With r²SCAN+rVV10, we obtain for one Xe atom in amorphous SiBCN with 8% H (modelled as Si28B24N54C8H10) (at one cell's bottleneck, in a ring of 5 Si, 2 B, 2 C and 5 N atoms, centred 1.78 Å from the nearest atom of the undisturbed glass, closest contact Xe to B 2.46 Å) (remark: not checked against measurements; the glass is a bond-switching model) an activation energy of permeability (peak of the lowest-barrier path across the glass, gas-phase reference) of 3.08 eV, a diffusion barrier (highest point on the lowest-barrier path through the glass, relative to the lowest-energy site) of 3.61 eV and a zero-point vibrational energy correction to the permeation barrier height of 0.02 eV.
With rev-vdW-DF2 on r²SCAN+rVV10 geometries, we obtain for one He atom in amorphous phase of CaMgSi2O6 (at one cell's bottleneck, in a ring of 2 Ca, 1 Mg, 1 Si and 4 O atoms, centred 1.98 Å from the nearest atom of the undisturbed glass, closest contact He to Ca 2.15 Å) (remark: not checked against measurements; a learned potential made the glass) an activation energy of permeability (peak of the lowest-barrier path across the glass, gas-phase reference) of 0.70 eV and a diffusion barrier (highest point on the lowest-barrier path through the glass, relative to the lowest-energy site) of 0.63 eV.
With rev-vdW-DF2 on r²SCAN+rVV10 geometries, we obtain for one H2O molecule in amorphous phase of Al2SiO5 (at one cell's bottleneck, in a ring of 5 Al, 3 Si and 8 O atoms, centred 1.45 Å from the nearest atom of the undisturbed glass, closest contact H to O 1.65 Å) (remark: not checked against measurements; a learned potential made the glass; bonds of the glass change; for the intact gas, which may also react with the glass; one of the path's saddles is unconfirmed, so the barrier may be too low; a lower path may be missing) an activation energy of permeability (peak of the lowest-barrier path across the glass, gas-phase reference) of 0.97 eV and a diffusion barrier (highest point on the lowest-barrier path through the glass, relative to the lowest-energy site) of 2.07 eV.
With rev-vdW-DF2 on r²SCAN+rVV10 geometries, we obtain for one CO2 molecule in amorphous phase of As2Se3 (at the bottleneck in one periodic cell, closest contact 2.87 Å between C of the gas and Se of the glass, opening centred 1.46 Å from the nearest atom of the undisturbed structure) (remark: not checked against measurements; a learned potential made the glass; a lower path may be missing; the top is approximate, as no saddle converged) an activation energy of permeability (peak of the lowest-barrier path across the glass, gas-phase reference) of 0.84 eV and a diffusion barrier (highest point on the lowest-barrier path through the glass, relative to the lowest-energy site) of 1.03 eV.
With rev-vdW-DF2 on r²SCAN+rVV10 geometries, we obtain for one triplet O2 molecule in amorphous SiO_x network with stoichiometry x = 1.5 (represented by Si44O66) (at one cell's bottleneck, in a ring of 7 Si and 5 O atoms, centred 1.99 Å from the nearest atom of the undisturbed glass, closest contact O to O 2.43 Å) (remark: not checked against measurements; the glass is a bond-switching model; the search can miss sites where the gas takes an electron or reacts) an activation energy of permeability (peak of the lowest-barrier path across the glass, gas-phase reference) of 1.08 eV and a diffusion barrier (highest point on the lowest-barrier path through the glass, relative to the lowest-energy site) of 1.35 eV.
With r²SCAN on r²SCAN+rVV10 geometries, we obtain for one HCl molecule in amorphous phase of GeSe2 (at the bottleneck in one periodic cell, closest contact 2.13 Å between H of the gas and Se of the glass, opening centred 2.49 Å from the nearest atom of the undisturbed structure) (remark: not checked against measurements; a learned potential made the glass; one of the path's saddles is unconfirmed, so the barrier may be too low) an activation energy of permeability (peak of the lowest-barrier path across the glass, gas-phase reference) of 0.76 eV and a diffusion barrier (highest point on the lowest-barrier path through the glass, relative to the lowest-energy site) of 0.99 eV.
Calculations on one N2 molecule in amorphous MgAl2O4 (at one cell's bottleneck, in a ring of 3 Al, 3 Mg and 6 O atoms, centred 1.55 Å from the nearest atom of the undisturbed glass, closest contact N to Mg 2.11 Å) with PBE0-D3(BJ) on r²SCAN+rVV10 geometries (remark: not checked against measurements; a learned potential made the glass; bonds of the glass change; a lower path may be missing) yield an activation energy of permeability (peak of the lowest-barrier path across the glass, gas-phase reference) of 3.92 eV and a diffusion barrier (highest point on the lowest-barrier path through the glass, relative to the lowest-energy site) of 2.90 eV.
Calculations on one He atom in amorphous SiO_x network with stoichiometry x = 1.75 (represented by Si40O70) (at one cell's bottleneck, in a ring of 7 Si and 6 O atoms, centred 2.45 Å from the nearest atom of the undisturbed glass, closest contact He to O 2.52 Å) with r²SCAN on r²SCAN+rVV10 geometries (remark: not checked against measurements; the glass is a bond-switching model) yield an activation energy of permeability (peak of the lowest-barrier path across the glass, gas-phase reference) of 0.10 eV and a diffusion barrier (highest point on the lowest-barrier path through the glass, relative to the lowest-energy site) of 0.11 eV.
With r²SCAN on r²SCAN+rVV10 geometries, we obtain for one He atom in amorphous phase of Sc2O3 (at one cell's bottleneck, in a ring of 5 Sc and 5 O atoms, centred 1.62 Å from the nearest atom of the undisturbed glass, closest contact He to O 2.03 Å) (remark: not checked against measurements; a learned potential made the glass; bonds of the glass change) an activation energy of permeability (peak of the lowest-barrier path across the glass, gas-phase reference) of 1.76 eV and a diffusion barrier (highest point on the lowest-barrier path through the glass, relative to the lowest-energy site) of 1.16 eV.
Calculations on one NO molecule in amorphous phase of TiSi2O6 (at one cell's bottleneck, in a ring of 3 Ti, 3 Si and 6 O atoms, centred 2.16 Å from the nearest atom of the undisturbed glass, closest contact N to O 2.32 Å) with PBE0-D3(BJ) on r²SCAN+rVV10 geometries (remark: not checked against measurements; a learned potential made the glass; the search can miss sites where the gas takes an electron or reacts) yield an activation energy of permeability (peak of the lowest-barrier path across the glass, gas-phase reference) of 0.95 eV and a diffusion barrier (highest point on the lowest-barrier path through the glass, relative to the lowest-energy site) of 1.25 eV.
With rev-vdW-DF2 on r²SCAN+rVV10 geometries, we obtain for one Ne atom in amorphous MgSiO3 (remark: not checked against measurements; a learned potential made the glass; in some cells counted from a lower form of the glass) a median activation energy of permeability for 5 model cells (peak of the lowest-barrier path across the glass, gas-phase reference) of 1.89 eV and an activation energy for diffusion, from the most stable site to the top of the easiest path through the glass (median of 5 cells) of 1.64 eV.
Calculations on one Kr atom in amorphous HfAl2O5 (at one cell's bottleneck, in a ring of 4 Al, 2 Hf and 6 O atoms, centred 1.54 Å from the nearest atom of the undisturbed glass, closest contact Kr to O 2.54 Å) with PBE0-D3(BJ) on r²SCAN+rVV10 geometries (remark: not checked against measurements; a learned potential made the glass; bonds of the glass change; a lower path may be missing) yield an activation energy of permeability (peak of the lowest-barrier path across the glass, gas-phase reference) of 5.53 eV and a diffusion barrier (highest point on the lowest-barrier path through the glass, relative to the lowest-energy site) of 4.08 eV.
Calculations on one H2 molecule in amorphous phase of Na2Si2O5 with PBE0-D3(BJ) on r²SCAN+rVV10 geometries (remark: not checked against measurements; a learned potential made the glass; in some cells the top is approximate, as no saddle converged, or one of the path's saddles is unconfirmed, so the barrier may be too low, or a lower path may be missing) yield a median activation energy of permeability for 5 model cells (peak of the lowest-barrier path across the glass, gas-phase reference) of 0.58 eV and an activation energy for diffusion, from the most stable site to the top of the easiest path through the glass (median of 5 cells) of 0.75 eV.
With PBE0-D3(BJ) on r²SCAN+rVV10 geometries, we obtain for one H2 molecule in amorphous WO3 (remark: not checked against measurements; a learned potential made the glass; its cells are open ones, with large voids; in some cells a lower path may be missing, or the top is approximate, as no saddle converged) a median activation energy of permeability for 3 model cells (peak of the lowest-barrier path across the glass, gas-phase reference) of -0.07 eV.
Calculations on one CO molecule in amorphous GeS2 (at one cell's bottleneck, centred 2.21 Å from the nearest atom of the undisturbed glass, closest contact C to S 2.79 Å) with PBE0-D3(BJ) on r²SCAN+rVV10 geometries (remark: not checked against measurements; a learned potential made the glass) yield an activation energy of permeability (peak of the lowest-barrier path across the glass, gas-phase reference) of 0.51 eV and a diffusion barrier (highest point on the lowest-barrier path through the glass, relative to the lowest-energy site) of 0.77 eV.